Computed values

DFT-r2SCAN predicts that a tetragonal AgBa₂InO₄(210) slab [P4/mmm] has a surface energy σ of 0.8 J m-2. r²SCAN+rVV10 gives a hexagonal Sb₃Sc₂Y₃(101̄0) slab [P6₃/mcm] a surface energy σ of 1.1 J m-2. DFT-r2SCAN predicts that the (010) surface of Ca7GaIr16O48 [Cm] (remark: may be polar) has a surface energy σ of 0.7 J m-2. DFT-r2SCAN gives an orthorhombic Au₃Ca₃In(114) slab [Cmcm] a surface energy σ of 0.7 J m-2.